β-Si3N4(0001) substrate with reactive-site densities of 6.0 NH2/nm² and 6.0 NH/nm², reaction N-H* + Hf(NEtMe)4 → N-Hf(NEtMe)3* + HNEtMe (first ligand exchange), A = 1.50 nm² per surface cell by r2SCAN+rVV10 → Bader partial charge of the reacting hydrogen atom at the transition state 0.46 e, Bader partial charge of the reacting hafnium atom at the transition state 2.47 e
hydroxylated monoclinic ZrO2(-111) with 4.5 bridging OH nm⁻², reaction O-H* + Mo(NtBu)2(NMe2)2 → O-Mo(NtBu)(NHtBu)(NMe2)2* (Mo(NtBu)2(NMe2)2 = bis(tert-butylimido)bis(dimethylamido)molybdenum), A = 1.33 nm² per cell by r2SCAN+rVV10 → atoms-in-molecules (AIM) charge of the reacting H atom at the transition state 0.53 e, atoms-in-molecules (AIM) charge of the reacting Mo atom at the transition state 2.43 e, atoms-in-molecules (AIM) charge of the reacting N atom at the transition state -1.14 e
hydroxylated monoclinic HfO2(-111), with 2.3 terminal OH and 2.3 bridging OH per nm², reaction O-H* + Hf(OtBu)4 → O-Hf(OtBu)3* + tBuOH (first ligand exchange), 1.31 nm² cell by r2SCAN+rVV10 (remark: crowded by its periodic images) → Bader partial charge of the reacting hydrogen atom at the transition state 0.62 e, Bader partial charge of the reacting hafnium atom at the transition state 2.72 e
otherwise H-terminated GaN(0001), reaction C2H5* → H* + C2H4(g) (β-hydride elimination; the group's β H atom goes to a surface Ga atom that is two bonds from its site) at two neighbouring top atoms (Ga-C2H5 and Ga-H), three out of four top-layer atoms carry H, 1.05 nm² simulation cell by r2SCAN+rVV10 → Bader partial charge of the reacting hydrogen atom at the transition state -0.34 e
amorphous SiO2 surface with an OH density of 4.1 nm⁻², reaction O-H* + RuO4 → O-RuO3(OH)* at a full inhibitor layer of (dimethylamino)trimethylsilane (bound by SiMe3(NMe2) + H* → SiC3H9* + C2H7N; 2.8 per nm²), A = 1.45 nm² per cell by r2SCAN+rVV10 (remark: one patch of a glass that a learned potential made; the slab has a lower form) → atoms-in-molecules (AIM) charge of the reacting H atom at the transition state 0.65 e, atoms-in-molecules (AIM) charge of the reacting Ru atom at the transition state 2.43 e
amorphous InGaZnO4 with 6.9 OH per nm², reaction O-H* + BCl3 → O-BCl2* + HCl (first ligand exchange), 1.16 nm² cell by r2SCAN+rVV10 (remark: one patch of a glass that a learned potential made; other bonds change too; the saddle covers only part of the step; charges from the smooth valence density) → AIM charge of the reacting H atom in the transition structure 0.67 e, AIM charge of the reacting B atom in the transition structure 2.11 e, AIM charge of the reacting Cl atom in the transition structure -0.65 e
amorphous Al2O3 surface with an OH density of 7.2 nm⁻², reaction O-H* + Hf(MeCp)2Me2 → O-Hf(MeCp)2Me* + CH4 (Hf(MeCp)2Me2 = dimethylbis(methylcyclopentadienyl)hafnium), A = 2.22 nm² per cell by r2SCAN+rVV10 (remark: one patch of a glass that a learned potential made; the slab has a lower form) → atoms-in-molecules (AIM) charge of the reacting H atom at the transition state 0.48 e, atoms-in-molecules (AIM) charge of the reacting Hf atom at the transition state 2.25 e, atoms-in-molecules (AIM) charge of the reacting C atom at the transition state -0.42 e
amorphous Ta2O5 surface with an OH density of 4.7 nm⁻², reaction O-H* + MoO2Br2 → O-MoOBr2(OH)*, A = 1.27 nm² per cell by r2SCAN+rVV10 (remark: one patch of a glass that a learned potential made; other bonds change too; the slab has a lower form) → atoms-in-molecules (AIM) charge of the reacting H atom at the transition state 0.63 e, atoms-in-molecules (AIM) charge of the reacting Mo atom at the transition state 2.54 e